Within DFT-r2SCAN, HfZr2Ir2CuAl3 (Amm2) is found to have a bare Drude plasma energy of 3.50 eV, a smallest eigenvalue of the unscreened plasma frequency tensor of 1.28 eV, a position of the lowest plasmon resonance of 16.96 eV, a −Re(ε)/Im(ε) at a wavelength of 633 nm of 0.02, a percentage of solar radiation absorbed by an opaque slab of 41 % and a light transmittance τv of a 10 nm layer of 20 %.
Sr2Y4Sb3N2 (I4/mmm) was studied in r²SCAN+rVV10, where its plasma frequency equals 1.74 eV, its Fermi velocity vF (rms) equals 3.51 ×10⁵ m/s, its electrical resistivity times electron MFP equals 59.5 ×10⁻¹⁶ Ω m², its minimum unscreened plasma frequency equals 0.25 eV, its maximum plasma frequency equals 2.13 eV and its figure of merit ρλ along the optimal transport axis equals 40.0 ×10⁻¹⁶ Ω m².
Within DFT-r2SCAN, GdTaO4 (P2/c) is found to have a mh* (40° from a) of 1.4 mₑ, a hole effective mass along [010] of 3.2 mₑ and a hole effective mass at 40° from the normal to the ab plane of 4.3 mₑ.
Within DFT-r2SCAN, AgAu3Zn5 (P63/mcm) is found to have a ρλ figure of merit along the worst transport axis of 15.4 ×10⁻¹⁶ Ω m².
Within DFT-r2SCAN, Nb2Rh3In2 (R-3m) is found to have a plasma frequency of 2.48 eV, a Fermi velocity vF (rms) of 3.69 ×10⁵ m/s, an electrical resistivity times electron MFP of 32.8 ×10⁻¹⁶ Ω m², a minimum unscreened plasma frequency of 2.31 eV, a maximum plasma frequency of 2.78 eV and a figure of merit ρλ along the optimal transport axis of 26.0 ×10⁻¹⁶ Ω m².
Sr2Pd2Cu (Immm) was studied in DFT-r2SCAN, where its C44 equals 19.0 GPa, its C55 equals 17.7 GPa and its C66 equals 39.8 GPa.
BaPtGa3 (Cmcm) was studied in DFT-r2SCAN, where its number of 4p electrons per gallium atom in filled states equals 2.2 and its centroid of the occupied Ga 4p PDOS (EF = 0) equals -3.00 eV.
Within DFT-r2SCAN, Zr2CrCo3 (R-3m) is found to have a Vzz(Zr) of 1.35 ×10²¹ V/m², a η of the EFG at Zr of 0.00, an absolute value of the nuclear quadrupole coupling constant of zirconium of 5.74 MHz, a max. NQR freq. (Zr) of 1.72 MHz, a Vzz(Cr) of -3.05 ×10²¹ V/m² and a η of the EFG at Cr of 0.00.